Calculated properties

## Al$_{4}$AsIn$_{2}$P$_{5}$ (P3m1), neutral P monovacancy (V$_{\mathrm{P}}$) (site 5 of 5), 48-atom supercell, elemental reference states
DFT (LDA) results
remark: doubtful: it includes the strain energy of another functional's geometry
formation energy: 2.62 eV

## Pd$_{3}$S$_{8}$V$_{2}$ (P-3m1), free-standing 2D crystal, thickness of 3 layers
sX-LDA results
conduction band minimum below the vacuum level: 5.46 eV

## AlSe (P63mc), sheet, 1 layer
rev-vdW-DF2 results
conduction band minimum below the vacuum level: 4.01 eV

## Cr$_{4}$MgMnSe$_{8}$ (F-43m), neutral Cr monovacancy (V$_{\mathrm{Cr}}$), supercell size: 28 atoms
hybrid DFT (HSE06) results
theoretical largest energy gap near the Fermi level: 0.276 eV
theoretical HOMO-LUMO energy gap ΔE$_{HL}$: 0.000 eV
cell spin magnetic moment: 28 μ_B
highest spin magnetic moment among all atomic sites: 4.404 μ_B

## CdP$_{2}$Sn chalcopyrite, Se-on-Sn substitution (Se$_{\mathrm{Sn}}$), on 1 of 8 sublattice sites
DFT (LDA) results
remark: doubtful: it includes the strain energy of another functional's geometry
substitutional energy: 2.16 eV

## CdHg2Zn2Se5 (R3m), (11-20) surface, 4.2 Å film
DFT (r2SCAN) results
γ$_{surf}$: 0.22 J m⁻²

## FeGe$_{2}$NaO$_{6}$ pyroxene(001) surface, 5.3 Å thick layer
DFT (PBEsol) results
remark: not the ground state
net magnetization: 0.50 μB/atom

## Nb$_{6}$WZn (I4/mmm), Ga-on-Zn substitution (Ga$_{\mathrm{Zn}}$), on 1 of 4 sublattice sites
rev-vdW-DF2 results
density of electronic states g(E) within roughly 0.4 eV on either side of the Fermi level: 0.990 states/eV per atom

## Al$_{5}$As$_{3}$In$_{2}$P$_{4}$ (R3m), neutral In monovacancy (V$_{\mathrm{In}}$) (site 2 of 2), 42-atom supercell, elemental reference states
DFT (PBEsol) results
remark: doubtful
formation energy: 2.46 eV

## MgWRh2 (P4/mmm), Ta substituting for W, 1 in 8
hybrid DFT (HSE06) results
density of electronic states g(E) within roughly 0.4 eV on either side of the Fermi level: 0.418 states/eV per atom

## Mn2Se3 (R-3)
MACE-MPA-0 (machine-learned potential) results
C44: 22.55 GPa
ω$_{max}$(Γ) of the simulation cell: 217.3 cm^-1
Hill-averaged Poisson ratio: 0.217
polycrystalline longitudinal sound velocity: 3.446 km/s
transverse sound velocity v$_{t}$ of the polycrystalline aggregate: 2.073 km/s
Θ$_{D}$ (elastic): 247.8 K

## HgBiAs, (11-20) film, about 8 Å thick, with Cd for the outermost Hg
hybrid DFT (HSE06) results
theoretical lowest direct band-gap energy E$_{dir}$: 0.664 eV

## InRhSrZn (R3m), Ir-on-Rh substitution (Ir$_{\mathrm{Rh}}$), on 1 of 8 sublattice sites
SevenNet-0 (machine-learned potential) results
substitutional energy: 0.34 eV

## LaCrS3 (Pnma), (010) surface, 3.8 Å film
r²SCAN+rVV10 results
net magnetization: 0.60 μB/atom

## MnO$_{4}$Rb (Pnma)
DSH results
theoretical largest energy gap near the Fermi level: 6.147 eV
theoretical HOMO-LUMO energy gap ΔE$_{HL}$: 6.147 eV

## Cu$_{2}$SnTe$_{3}$ (Cm)
DFT (LDA) results
density of electronic states g(E) within roughly 0.4 eV on either side of the Fermi level: 0.241 states/eV per atom

## B$_{18}$SbY$_{8}$ (R3m), intermediate pair configuration
DFT (r2SCAN) results
remark: doubtful
E(pair) − E(isolated defects): 0.597 eV

## Al$_{7}$Co$_{3}$Ni$_{2}$Pt$_{2}$ (P2/m)
SevenNet-l3i5 (machine-learned potential) results
volume: 12.7 Å3/atom

## Br$_{2}$ClY (C2/m)
optB88-vdW results
remark: doubtful
CBM effective mass: 1.04 m0

## V4ZnGeC2 (P-6m2), (11-20) surface, 4.4 Å film
DFT (PBEsol) results
γ$_{surf}$: 2.75 J m⁻²

## Al$_{3}$As$_{6}$GaIn$_{6}$P$_{4}$ (Pm)
DFT (PBEsol) results
volume: 24.9 Å3/atom

## BaGe$_{2}$PdRh (I-4m2)
rev-vdW-DF2 results
density of electronic states g(E) within roughly 0.4 eV on either side of the Fermi level: 0.604 states/eV per atom

## wurtzite-derived BeN$_{2}$Si
hybrid DFT (HSE06) results
theoretical band gap: 6.51 eV

## Au$_{3}$Pd$_{4}$Sn(100) surface (I4/mmm), 8.4 Å thick layer
rev-vdW-DF2 results
work function Φ: 5.19 eV

## Fe$_{3}$Mn$_{2}$Ni$_{7}$ (F222), Pt-on-Ni substitution (Pt$_{\mathrm{Ni}}$) (site 3 of 5), 14.3% Pt-doped
hybrid DFT (HSE06) results
density of electronic states g(E) within roughly 0.4 eV on either side of the Fermi level: 0.272 states/eV per atom
spin polarization near E$_{F}$: -17.67 %
cell spin magnetic moment: 22.55 μ_B
highest spin magnetic moment among all atomic sites: 3.975 μ_B

## MgSc$_{3}$Zn, (010) slab, approximately 10 Å in thickness, {001}-oriented in the parent tetragonal frame, lutetium in place of the outermost scandium
r²SCAN-L results
density of electronic states g(E) within roughly 0.2 eV on either side of the Fermi level: 0.917 states/eV per atom

## Ir$_{5}$Sn$_{7}$ (I4mm), Bi-on-Sn substitution (Bi$_{\mathrm{Sn}}$) (site 1 of 3), on 1 of 21 sublattice sites
rev-vdW-DF2 results
density of electronic states g(E) within roughly 0.4 eV on either side of the Fermi level: 0.367 states/eV per atom

## InAl3As2Sb2 (Cmm2), neutral In vacancy, 32-atom cell, from the pure elements
DFT (LDA) results
remark: doubtful: it includes the strain energy of another functional's geometry
formation energy: 2.81 eV

## In$_{5}$Ti$_{2}$ (P4/mbm), Zr-on-Ti substitution (Zr$_{\mathrm{Ti}}$), on 1 of 8 sublattice sites
r²SCAN+SOC results
remark: doubtful: it includes the strain energy of another functional's geometry
substitutional energy: -0.37 eV

## hexagonal GaTe (P63/mmc), Ag substituting for Te, 1 in 16
r²SCAN+D3(BJ) results
theoretical HOMO-LUMO energy gap ΔE$_{HL}$: 0.000 eV

## N$_{5}$Nb$_{2}$Ti$_{2}$Zr (I4mm)
HSEsol results
theoretical band gap: 0.00 eV

## C$_{2}$NTi$_{8}$(001) surface (C2/m), 9.0 Å thick layer
DFT (r2SCAN) results
density of electronic states g(E) within roughly 0.2 eV on either side of the Fermi level: 1.094 states/eV per atom